Relaxed structures from a DFT study of the reaction Ti(N(CH3)2)4* → Ti(N(CH3)2)3* + N(CH3)2* on Si-terminated C54-TiSi2(111) precovered with 7.7 CH3 per nm²

They can include metastable forms and reference structures, such as a clean host or a free molecule. Learned potentials proposed many of the starting structures, and made any amorphous part.

A slab (C14H42Si64Ti32), relaxed in rev-vdW-DF2 with the first 40 atoms held:
152
Lattice="13.9682 0 0 -5.9337 13.0041 0 0 0 30" pbc="T T F"
Si 10.981 0.555 6
Si 1.509 2.181 6
Si 6.006 3.806 6
Si 10.502 5.432 6
Si 1.03 7.057 6
Si 5.526 8.683 6
Si -3.946 10.308 6
Si 0.551 11.934 6
Si 8.08 1.548 6.934
Si -1.392 3.174 6.934
Si 3.104 4.799 6.934
Si 7.601 6.425 6.934
Si -1.871 8.05 6.934
Si 2.625 9.676 6.934
Si 7.122 11.301 6.934
Si -2.35 12.927 6.934
Ti 13.449 0.798 7.256
Ti 3.977 2.423 7.256
Ti 8.473 4.049 7.256
Ti -0.999 5.674 7.256
Ti 3.498 7.3 7.256
Ti 7.994 8.925 7.256
Ti -1.478 10.551 7.256
Ti 3.019 12.176 7.256
Ti 6.051 0.165 8.19
Ti 10.548 1.791 8.19
Ti 1.076 3.416 8.19
Ti 5.572 5.042 8.19
Ti 10.068 6.667 8.19
Ti 0.597 8.293 8.19
Ti 5.093 9.918 8.19
Ti -4.379 11.544 8.19
Si 1.948 1.04 8.512
Si 6.445 2.666 8.512
Si 10.941 4.291 8.512
Si 1.469 5.917 8.512
Si 5.965 7.542 8.512
Si -3.506 9.168 8.512
Si 0.99 10.793 8.512
Si 5.486 12.419 8.512
Si 8.481 0.454 9.438
Si -1.463 6.951 9.436
Si 7.516 10.205 9.45
Si -0.954 2.091 9.461
Si 3.502 3.701 9.487
Si 8.049 5.324 9.485
Si 3.048 8.598 9.475
Si -1.897 11.816 9.463
Si 4.32 1.282 9.748
Si 8.852 2.915 9.706
Si -0.634 4.543 9.742
Si -1.123 9.413 9.672
Si 7.866 12.642 9.71
Si 3.862 6.136 9.753
Si 8.335 7.797 9.754
Si 3.384 11.038 9.75
Si 5.984 3.907 10.436
Si 10.897 0.653 10.548
Si 0.97 7.158 10.549
Si -4.059 10.398 10.512
Si 1.433 2.27 10.559
Si 5.464 8.76 10.551
Si 10.468 5.531 10.704
Si 0.508 12.036 10.662
Ti -3.139 8.054 11.031
Ti 6.805 1.55 11.055
Ti -3.629 12.873 11.088
Ti 11.378 3.118 11.184
Ti 1.822 4.76 11.229
Ti 6.278 6.372 11.157
Ti 1.41 9.636 11.22
Ti 5.8 11.239 11.204
Ti 13.326 0.908 11.815
Ti 3.402 7.413 11.84
Ti -1.535 10.645 11.84
Ti 8.445 4.149 11.904
Ti -1.08 5.76 11.896
Ti 7.888 9.015 11.947
Ti 2.908 12.271 11.887
Ti 3.845 2.471 11.956
Si 9.298 1.757 12.12
Si -0.683 8.27 12.076
Si 8.197 11.567 12.211
Si 8.733 6.636 12.335
Si 4.71 0.104 12.394
Si 6.011 3.726 12.732
Si -0.311 3.351 12.801
Si 3.956 5.035 12.849
Si 3.648 9.881 12.835
Si -3.815 10.299 12.848
Si 11.065 0.264 13.036
Si 1.567 1.691 13.004
Si 1.109 6.875 13.047
Si 5.593 8.314 13.034
Si 10.642 4.535 13.368
Si 0.513 11.202 13.377
H 7.146 0.704 13.773
H -2.742 7.088 13.763
H 2.662 12.712 13.926
H 8.21 4.171 14.034
H -1.274 6.124 13.954
C 4.558 1.061 14.109
H 4.054 2.065 14.106
C -2.393 6.095 14.057
C 8.683 7.572 14.058
H 8.178 8.572 14.089
C 1.547 12.704 14.054
C 7.137 3.922 14.264
H 9.675 7.748 14.488
H 5.526 1.223 14.594
C -0.157 3.639 14.726
H 8.093 6.948 14.743
H 3.927 0.44 14.758
C 1.433 0.944 14.787
C 3.798 4.999 14.786
C 3.639 10.185 14.76
H -4.026 12.955 14.763
C 11.37 0.171 14.935
H 9.929 2.646 14.918
H 7.167 2.994 14.855
H 6.79 4.758 14.889
C 5.644 7.849 14.915
H -0.612 9.541 14.917
H 0.375 0.795 15.049
C 10.45 3.605 15.043
H 0.906 3.743 14.986
H 2.948 4.34 15.023
H 6.069 6.839 15
C 1.119 6.987 14.973
H -0.672 4.537 15.083
H 4.665 10.283 15.137
C 0.094 10.37 15.054
H 3.096 11.088 15.054
H 5.996 12.25 15.142
H -2.503 6.008 15.152
H 3.602 5.98 15.231
H 1.454 12.61 15.15
H 11.968 1.026 15.279
H -0.549 2.774 15.28
H 4.687 4.576 15.277
H 0.172 7.425 15.32
H 1.943 7.614 15.339
H 4.639 7.824 15.35
H 3.168 9.332 15.271
H 1.222 5.985 15.41
H 10.428 0.152 15.507
H 6.263 8.543 15.504
H 1.909 1.558 15.567
H 11.404 3.424 15.553
H 0.982 9.998 15.586
H 9.841 4.244 15.708
H -0.39 11.133 15.688
